Computed values

At the DFT (PBEsol) level, monoclinic Cd1 Hg4 S6 Zn1 [Cm, No. 8] shows a lowest q = 0 optical phonon frequency ν_opt (minus sign if imaginary) of 25.79 cm^-1.
According to MACE-MPA-0 (machine-learned potential), orthorhombic ordered Hf₀.₅Ti₀.₅O₂ [P2₁2₁2, No. 18] (strained +1.5% in shear between [100] and [010]) has an energy relative to the unstrained structure of 0.840 meV atom⁻¹ and a shear stress of 1.559 GPa.
At the DFT (PBE) level, trigonal Mg1 S2 Se1 Zn2 [P3m1, No. 156] ((0001) in-plane biaxial strain of +1.5%) shows a calculated direct gap E_g,dir of 1.573 eV.
At the rSCAN level, an atomically thin sheet of Hf1 Se2 Sn2 Te4 (in the Sn₂GeTe₄Se₂ lattice) shows a density of electronic states g(E) within roughly 0.2 eV on either side of the Fermi level of 0.270 states/eV per atom.
According to DFT (PBEsol), Al2InGa3As6 [P31m] (+1.6% biaxial strain in the (0001) plane) has an a of 7.110 Å, a cell parameter along the c axis of 6.615 Å, a density of 4.745 g/cm^3, an average nearest-neighbor distance ⟨d_NN⟩ of 2.480 Å, a minimum first-shell distance around As of 2.456 Å and a longest As–neighbour distance in the first coordination sphere of 2.633 Å.
At the PBE+D3(BJ) level, Ta4RuS8 [P-3m1] shows an a of 3.324 Å, a cell parameter along the c axis of 23.54 Å, a density of 7.974 g/cm^3, an average nearest-neighbor distance ⟨d_NN⟩ of 2.448 Å, a minimum first-shell distance around Ru of 2.378 Å and a longest Ru–neighbour distance in the first coordination sphere of 2.378 Å.
According to DFT (PBEsol), orthorhombic Au1 Cs1 Se1 [Cmcm, No. 63] ((001) in-plane biaxial strain of +1.5%) has an average electron effective mass of 0.35 m_0.
At the PET-OMat-S (machine-learned potential) level, hexagonal tantalum diboride (remark: without LO-TO splitting) shows a highest-frequency Γ mode without LO–TO splitting of 776 cm^-1.
At the HSE06 hybrid DFT level, a sheet of Fe2PCl (remark: doubtful: this k-mesh is coarse for a metal) shows a workfunction of 5.37 eV.
At the DFT (PBEsol) level, monoclinic Nb2 O8 Ti1 V1 [Cm, No. 8] shows a density of electronic states g(E) within roughly 0.4 eV on either side of the Fermi level of 0.398 states/eV per atom, an electron spin polarization in an energy window around E_F of 61.95 % and a maximum spin magnetic moment on a single atom of 1.244 μ_B.
According to PET-OMat-S (machine-learned potential), tetragonal B2 C1 Li2 Y1 [I4/mmm, No. 139] has a volume per atom of 12.8 Å^3/atom.
At the r2SCAN meta-GGA level, an atomically thin sheet of Hf3 Nb1 Se8 shows a workfunction of 5.15 eV.
At the RPBE level, VS [Cmcm] (on the lattice of VSe) shows a maximum spin magnetic moment on a single atom of 2.689 μ_B.
At the SevenNet-l3i5+D3(BJ) (machine-learned potential) level, LiCa3MgB3N6 [R-3m] (+3.6% biaxial strain in the (0001) plane, other dimensions held) shows an energy relative to the unstrained structure of 18.77 meV atom⁻¹ and an average in-plane stress (tensile positive) of 6.468 GPa.
At the r2SCAN meta-GGA level, rhombohedral Hf1 Ni3 [R-3m, No. 166] shows a volume per atom of 12.6 Å^3/atom.
At the TPSS level, NiFe [Pm-3m] shows a magnetic moment per atom of 1.76 μB/atom. As measured, Fe0.5Ni0.5 (alloy, Fm-3m) has a saturation moment per atom of 1.56 μB (single crystal, 300 K, disordered, volume magnetization).
According to PET-OMAD-S (machine-learned potential), tetragonal Ag1 Cr2 In1 O8 [I-4, No. 82] ((001) in-plane biaxial strain of -0.8%) has an energy relative to the unstrained structure of 0.683 meV atom⁻¹ and an average in-plane stress (tensile positive) of -1.223 GPa.
At the DFT (PBE) level, rhombohedral C1 N1 Zr2 [R-3m, No. 166] shows a ρλ figure of merit for basal-plane transport of 10.44 10⁻¹⁶ Ω m² and a c-axis resistivity–mean free path product of 10.85 10⁻¹⁶ Ω m².
According to PET-OMat-S (machine-learned potential), monoclinic Al1 As6 Ga5 [Pm, No. 6] has a volume per atom of 23.8 Å^3/atom.
At the MACE-MPA-0 (machine-learned potential) level, monoclinic Fe1 Ni1 Ru2 [C2/m, No. 12] shows a Voigt–Reuss–Hill shear modulus of 110.2 GPa, a Hill-averaged Young's modulus of 282.4 GPa, a ν_H of 0.281, a longitudinal wave speed c_L in a polycrystal of 5.941 km/s, a polycrystalline shear wave velocity of 3.277 km/s and a Debye temperature (elastic) of 464.7 K.
According to PET-MAD-S 1.6 (machine-learned potential), tetragonal ordered Sn₀.₂Si₀.₃Ge₀.₅ [I-4m2, No. 119] (remark: without LO-TO splitting) has a highest-frequency Γ mode without LO–TO splitting of 382 cm^-1.
At the DFT (PBE) level, orthorhombic lanthanum indate [Pnma, No. 62] (+1.5% axial strain along [010] at fixed cross-section) shows an energy relative to the unstrained structure of 1.487 meV atom⁻¹ and a uniaxial stress (tension positive) of 2.509 GPa.
According to MACE-MPA-0 (machine-learned potential), Lu3CuS3Te2 [P-62m] (-1.5% biaxial strain in the (10-10) plane) has an energy relative to the unstrained structure of -1.501 meV atom⁻¹ and an average in-plane stress (tensile positive) of -0.222 GPa.
According to vdW-DF-cx, ZrWGa6 [C2/m] (+2% biaxial strain in the (010) plane, other dimensions held) has a density of electronic states g(E) within roughly 0.2 eV on either side of the Fermi level of 0.355 states/eV per atom.